zinc-blende GaAs (F-43m), C on As's site next to Si on Ga's site, in its lowest form at each charge | DD-r²SCAN | relaxation volume in charge state 0 -32.2 Å³ | strain derivative of the formation energy in charge state 0 under tensile biaxial strain in the (001) plane 172 meV/% | strain derivative of the defect formation energy for uniaxial stress along [110] (tensile strain positive), charge state 0, minimum over defect orientations 79 meV/% | rate of change of the formation energy with uniaxial-stress tensile strain along [110], q = 0, highest value over orientations 90 meV/%
cubic yttrium sesquioxide (Ia-3, No. 206), Zn substitutional on Y complexed with a vacant Y site (Zn_Y–Va_Y), in the lowest form on its migration path | HSE06 (remark: the pair may not be bound; a rival form or path lies close; not checked against measurements) | trace of the relaxation volume tensor for q = -4, E_F at the VBM 14.1 Å³ | ΔV_rel (q = -4, E_F = E_C) -4.4 Å³
zincblende zinc monosulfide, Au substitutional on Zn (Au_Zn), in its lowest form at each charge | HSE06 (remark: not checked against measurements) | trace of the relaxation volume tensor for q = -1, E_F at the VBM 5.5 Å³ | ΔV_rel (q = -1, E_F = E_C) -4.6 Å³ | change in formation energy per unit tensile biaxial strain in the (001) plane for charge state -1 with the Fermi level at the valence band maximum -21 meV/% | strain derivative of the defect formation energy under uniaxial tension along [110], charge state -1, Fermi level at the VBM -11 meV/%
w-aluminium nitride, B substitutional on Al complexed with a Be substitutional on Al (B_Al–Be_Al), in its lowest form at each charge | HSE06 (remark: not checked against measurements) | trace of the relaxation volume tensor for q = -1, E_F at the VBM -13.9 Å³ | ΔV_rel (q = -1, E_F = E_C) -20.9 Å³ | change in formation energy per unit tensile biaxial strain in the (001) plane for charge state -1 with the Fermi level at the valence band maximum 169 meV/% | dE_f/dε for uniaxial stress ∥ [100] (ε > 0 in tension, q = -1, E_F = E_VBM, min. over orientations) 52 meV/% | max. dE_f/dε over orientations (uniaxial stress ∥ [100], tensile ε > 0, q = -1, E_F = E_VBM) 69 meV/%
orthorhombic nickel monosilicide (Pnma, No. 62), interstitial P atom (P_i), another low site, P takes a site of Ni and pushes that atom out, P next to 3 Ni and 4 Si, host Ni displaced off the lattice sites, 0.54 Å from the nearest ideal Ni site | r2SCAN (remark: rough, from a coarse k-mesh) | Ω_rel 17.8 Å³
3C-gallium monophosphide, Mg substitutional on Ga complexed with an O substitutional on P (Mg_Ga–O_P), in its lowest form at each charge | HSE06 (remark: not checked against measurements) | trace of the relaxation volume tensor for q = -1, E_F at the VBM -7.8 Å³ | ΔV_rel (q = -1, E_F = E_C) -4.6 Å³ | minimum dE_f/dε over defect orientations for biaxial tensile strain in the (001) plane, q = -1, E_F at the VBM 25 meV/% | biaxial strain coefficient of the defect formation energy ((001) plane, tensile positive), highest value over all orientations, charge state -1, Fermi energy at the valence-band edge 96 meV/% | dE_f/dε for uniaxial stress ∥ [110] (ε > 0 in tension, q = -1, E_F = E_VBM, min. over orientations) -25 meV/% | max. dE_f/dε over orientations (uniaxial stress ∥ [110], tensile ε > 0, q = -1, E_F = E_VBM) 75 meV/%
4H-carborundum, C self-interstitial complexed with the C self-interstitial (C_i–C_i), in its lowest form at each charge | HSE06 (remark: not checked against measurements) | trace of the relaxation volume tensor for q = +2, E_F at the VBM 19.2 Å³ | ΔV_rel (q = +2, E_F = E_C) 20.0 Å³ | change in formation energy per unit tensile biaxial strain in the (001) plane for charge state +2 with the Fermi level at the valence band maximum -762 meV/% | dE_f/dε for uniaxial stress ∥ [100] (ε > 0 in tension, q = +2, E_F = E_VBM, min. over orientations) -404 meV/% | max. dE_f/dε over orientations (uniaxial stress ∥ [100], tensile ε > 0, q = +2, E_F = E_VBM) -95 meV/%
alpha-germanium, Al-vacancy complex (Al_Ge–Va_Ge), in its lowest form at each charge | DD-r²SCAN | trace of the relaxation volume tensor for q = -3, E_F at the VBM -24.7 Å³ | ΔV_rel (q = -3, E_F = E_C) -48.0 Å³ | change in formation energy per unit tensile biaxial strain in the (001) plane for charge state -3 with the Fermi level at the valence band maximum 148 meV/% | dE_f/dε for uniaxial stress ∥ [110] (ε > 0 in tension, q = -3, E_F = E_VBM, min. over orientations) -4 meV/% | max. dE_f/dε over orientations (uniaxial stress ∥ [110], tensile ε > 0, q = -3, E_F = E_VBM) 149 meV/%